Li4Tl2Al2SeS7 in P1 was studied in SevenNet-0 (machine-learned potential), where its energy of mixing from Li2TlAlSe4 and Li2TlAlS4 in the I-4 structure equals 0.012 meV/atom.